- ordered Cs0.5Li0.5Cl in #129: HSE06 calculated lowest direct bandgap 6.86 eV
- AlSbO4 in #65: HSE06 calculated lowest direct bandgap 3.82 eV
- SiSe in #36: HSE06 calculated lowest direct bandgap 1.14 eV
- ZnCu2SiSe2S2 in #5: HSE06 calculated lowest direct bandgap 2.06 eV
- KNa2FeO3 in Pnma: HSE06 calculated lowest direct bandgap 4.18 eV
- GaYTe3 in #36: HSE06 calculated lowest direct bandgap 1.04 eV
- ordered Ba0.5Sr0.5O in #166: HSE06 calculated lowest direct bandgap 3.98 eV
- CaO2H2-II: HSE06 calculated lowest direct bandgap 6.39 eV
- Cu2GeTeS2 in #9: HSE06 calculated lowest direct bandgap 1.25 eV, calculated band gap with SOC 1.14 eV
- tetragonal GeS2 in I-42d: HSE06 calculated lowest direct bandgap 3.83 eV, calculated band gap with SOC 3.57 eV; vs measured: GeS2 (amorphous): optical gap 3.07 eV
- SrCaH4 in P21/m: HSE06 calculated lowest direct bandgap 4.80 eV
- CaSeO3 in #4: HSE06 calculated lowest direct bandgap 5.67 eV